Simulation summary

harmonic transition-state theory on RPBE//rev-vdW-DF2 run on loss of one H atom from adsorbed C2H4 to the surface, forming CH2CH* and H*, on Si-terminated Mo3Si(110) finished: log10 k_fwd (s⁻¹) at 200 °C = 5.4, log10 k_fwd (s⁻¹) at 300 °C = 6.7, log10 k_fwd (s⁻¹) at 400 °C = 7.5, log₁₀(k_−1/s⁻¹), reverse step, per site with θ = 1 for each reacting adsorbate, T = 300 °C = 8.8, log10 of the reactive uptake coefficient per gas-surface collision at T = 300 °C = -9.1
PBE0-D3(BJ)//ωB97X-D3(BJ) run on gas-phase ion-pair formation e⁻ + TiF4(py) → TiF4⁻ + pyridine⁺ + e⁻, py: pyridine (remark: not checked against measurements) finished: thermochemical threshold Eth(0 K) = 8.20 eV
optB88-vdW//rev-vdW-DF2 run on elementary step Al(CH3)2* + TiF4* → Al(CH3)2F* + TiF3* on Al-terminated Al3Ti(110) (remark: this method puts whole depositions too far uphill) finished: surface reaction energy ΔE, each adsorbate in its own cell = 0.46 eV
ωB97M-V with measured sublimation enthalpies and rev-vdW-DF2's formation energy of the solid run on net deposition reaction MoF5 (g) + 13⁄8 Si2H6 (g) -> MoSi2 (s) + 5⁄4 SiF4 (g) + 39⁄8 H2 (g) (remark: this method missed its lab check) finished: ΔHr at 298 K = -9.37 eV
PBEsol ΔSCF on r²SCAN+rVV10 geometries run on bare TiN(100), N atom (bonded to N, and to Ti of the surface) of intact adsorbed N2O, coverage 0.86 per nm² (remark: not checked against measurements; at best metastable, as a reacted form is lower) finished: N 1s binding energy shift relative to N bonded to N in gas-phase N2O, after adding the work function of the adsorbate-free surface = -7.80 eV
r²SCAN+rVV10 run on hydroxylated (101) face of α-cristobalite SiO2 with 4.9 OH nm⁻² present as single silanols, band of the O-H stretch of weakly hydrogen-bonded OH bonded to Si (one mode per cell) at the reacting site after the step O-H* + GaMe3 → O-GaMe2* + CH4, lateral cell size 1.6 nm² (remark: not checked against measurements; the product may have lower forms) finished: surface-normal component of the infrared intensity per cell = 11 km/mol
r²SCAN+rVV10//rev-vdW-DF2 run on Mo(NH2)(HF)F/β-Mo2N(001) (mixed Mo/N termination) (remark: the same calculation in rev-vdW-DF2 missed its lab check) finished: energy of formation from Mo(s), HF(g), NH3(g) and H2(g) = -2.48 eV
r²SCAN+rVV10 run on clean Ru(0001), tetrakis(ethylmethylamido)hafnium adsorbed on a full inhibitor layer of (dimethylamino)trimethylsilane (bound by SiMe3(NMe2) → SiC5H14N* + ½ H2; 1.9 per nm²), less one molecule per cell,, lateral cell area: 1.57 nm² (remark: not checked against measurements; the inhibitors move aside, over an unknown barrier) finished: E_ads of the molecule (negative = bound) = -2.83 eV
RPBE//rev-vdW-DF2 run on dissociation of adsorbed RuH(PF3)4 into adsorbed RuH(PF3)3 and PF3 on the Al-terminated RuAl(100) surface finished: barrier height from the adsorbed reactant to the transition state = 1.26 eV
vdW-DF2 run on HNEt2 adsorbed on bare W(110), coverage 0.88 × 10¹⁴ cm⁻², molecular state (remark: the same calculation in r2SCAN+rVV10 missed its lab check) finished: adsorption energy, negative when adsorption is favourable = -1.00 eV
r²SCAN + Boltzmann transport with a constant mean free path run on LuPdIn (space group P-62m, #189), DFT-r2SCAN optimised crystal structure (remark: not checked against measurements) finished: transverse ordinary magnetoresistance Δρ/ρ0 (three-axis mean, B × mean free path = 100 T·nm) = 2.4 %, transverse ordinary magnetoresistance Δρ/ρ0 (three-axis mean, B × mean free path = 1000 T·nm) = 52 %, orbital magnetoresistance with field parallel to current (average of three axes, B times mean free path = 100 T nm) = 0.96 %, orbital magnetoresistance with field parallel to current (average of three axes, B times mean free path = 1000 T nm) = 15 %
scalar-relativistic r²SCAN run on isolated neutral Be–P atom pair, lowest-energy state found, zero impact parameter, as a function of c.m. collision energy (remark: not checked against measurements) finished: turning-point distance for a collision energy of 1 eV = 1.494 angstrom, turning-point distance for a collision energy of 3 eV = 1.398 angstrom, turning-point distance for a collision energy of 10 eV = 1.188 angstrom, turning-point distance for a collision energy of 30 eV = 0.919 angstrom, turning-point distance for a collision energy of 100 eV = 0.626 angstrom, turning-point distance for a collision energy of 300 eV = 0.4288 angstrom
r²SCAN+rVV10 run on hydroxylated m-ZrO2(-111) surface (4.5 bridging OH/nm²), reaction O-H* + MoO2Br2 → O-MoO2Br* + HBr, lateral cell area: 1.33 nm² (remark: this method missed its lab check on barriers) finished: saddle-point energy relative to the isolated reactants = -2.08 eV
DD-PBE0 on HSE06 geometries run on InGaZnO4 (space group P2/m, #10), Al_{Zn}–V_{Zn} complex, Ga and Zn ordered in rows, charge 0, spin 1/2, about C1 symmetry, nucleus: Al with 5 O at 1.81 to 1.98 Å, part of the defect, 4.08 Å from the atom with the most spin (remark: this charge is never the stable one; the isotropic part lacks core polarization) finished: ²⁷Al Fermi contact coupling A_iso = -0.16 MHz, ²⁷Al dipolar hyperfine coupling b (A∥ = a_iso + 2b) = 0.25 MHz
PBE0-D3(BJ) on r²SCAN+rVV10 geometries run on fluorine-doped silicate glass (SiOF) with 7 at% F (Si36F8O68 supercell), reaction Si-O + H2 → Si-H + H-O of one molecule with one Si-O bond, single typical site: bond length 1.62 Å, Si under attack with 4 O neighbors, departing O with 2 Si neighbors and a bond angle of 128° (remark: the glass is a bond-switching model; a higher saddle may lie on the way) finished: computed Γ-point band gap of the cell at the transition state = 7.04 eV
optB88-vdW//r²SCAN+rVV10 run on clean Mo(110), reaction Ru(EtCp)2 → C14H17Ru* + H* (by C-H scission; Ru(EtCp)2 = bis(ethylcyclopentadienyl)ruthenium) at a full inhibitor layer of ethanol (bound by EtOH → C2H5O* + ½ H2; 5.9 per nm²), lateral cell area: 1.54 nm² (remark: not checked against measurements; an unconfirmed saddle) finished: saddle-point energy relative to the isolated reactants = 0.70 eV, activation energy Ea referenced to the adsorbed state = 1.54 eV, TS energy on the inhibited surface relative to that on the uninhibited surface, each at its best site = 3.19 eV
PBE0-D3(BJ)//ωB97X-D3(BJ) run on gas-phase reaction e + Mo(CO)(N2) → N2⁺ + Mo(CO) + 2e (remark: not checked against measurements; a ground state's spin is unsure) finished: thermochemical threshold Eth(0 K) = 16.63 eV
rev-vdW-DF2 run on SiBr3I adspecies on the Si termination of TaSi2(10-12) finished: ΔZPE_ads = 0.01 eV, net Bader charge of the adsorbate = -0.11 e, ΔΦ upon adsorption (1 adsorbate per 1.53 nm²) = -0.24 eV, largest harmonic frequency of the adsorbed species = 452 cm-1
PBE0-D3(BJ)//ωB97X-D3(BJ) run on gas-phase protolysis Ti(N(CH3)2)4 + N2H4 → Ti(N(CH3)2)3(NH2NH) + HN(CH3)2 (remark: the same calculation in ωB97M-V missed its lab check on transition metals' reaction enthalpies) finished: molar reaction enthalpy ΔrH at T = 298 K = -10.0 kJ/mol
HSE06-D3//r²SCAN+rVV10 run on Mo(CO)6 on amorphous Si3N4 (4.3 NH2 and 4.3 NH per nm²), coverage 0.86 × 10¹⁴ cm⁻², molecular state (remark: not checked against measurements; one small patch, and a learned potential made the glass; the surface is metastable, as it has a lower form; at best metastable, as a reacted form is lower in r2SCAN+rVV10) finished: adsorption energy, negative when adsorption is favourable = -0.67 eV
RPBE//rev-vdW-DF2 run on Rh(C2H4)(PF3)2_ads on rhodium (111) (remark: the same calculation in rev-vdW-DF2 missed its lab check) finished: formation energy (reference states: Rh(s), CH4(g), HF(g), PH3(g), H2(g)) = -0.82 eV
DFT-HSE06 run on freestanding monolayer 2H-MoSe2 with NO at the Se site (remark: the same atoms are lower as another defect; such values missed their lab check) finished: transition level ε(+1/0) measured from the VBM = 0.14 eV, transition level ε(+1/0) measured down from the CBM = 1.84 eV, charge-state transition energy E(+1/0) on the absolute vacuum scale = -5.58 eV, transition level ε(0/-1) measured from the VBM = 1.17 eV, transition level ε(0/-1) measured down from the CBM = 0.81 eV, charge-state transition energy E(0/-1) on the absolute vacuum scale = -4.56 eV
ωB97X-D3(BJ) run on gaseous CF3⁻, singlet, anion of: trifluoromethyl radical finished: zero-point vibrational energy (ZPVE) = 0.254 eV
harmonic transition-state theory on rev-vdW-DF2 run on the reaction CCCHCHCC* → CHCHCC* + C2* on Si/Ti-terminated C54-TiSi2(131) (axes a < b < c) (remark: this method missed its lab check on barriers; the saddle has no imaginary mode on a rigid slab; a much lower path may exist; the saddle is mainly another motion than the bond's breaking) finished: log10 k_fwd (s⁻¹) at 200 °C = -4.9, log10 k_fwd (s⁻¹) at 300 °C = -1.7, log10 k_fwd (s⁻¹) at 400 °C = 0.5, log₁₀(k_−1/s⁻¹), reverse step, per site with θ = 1 for each reacting adsorbate, T = 300 °C = -1.1